Calculated properties

ωB97X-D3(BJ) predicts that the transition state of the gas-phase addition Ta((CH3)3CN)(N(CH3)2)3 + H2O → Ta((CH3)3CNH)(N(CH3)2)3(OH) (singlet reaction channel) has a r_H–O (breaking bond) of 1.21 Å, a Mayer bond order of the breaking H–O bond of 0.51, a length of the forming Ta–O bond of 2.34 Å, a Mayer bond order between the bond-forming Ta and O atoms of 0.52, a length of the forming H–N bond of 1.32 Å and a Mayer bond order between the bond-forming H and N atoms of 0.35. ωB97X-D3(BJ) gives the formation of RuO₃(OH)₂ from RuO₄ and H₂O via gas-phase addition (remark: a species has a lower, rearranged form) a separation in the product of the hydrogen and oxygen atoms whose bond was cleaved of 1.95 Å, a BO_Mayer(H–O) of the broken bond in the product of 0.00, a newly formed Ru–O bond distance in the product of 1.94 Å, a Mayer bond order of the product's new ruthenium–oxygen bond of 0.90, a newly formed H–O bond distance in the product of 0.97 Å and a Mayer bond order of the product's new hydrogen–oxygen bond of 0.94.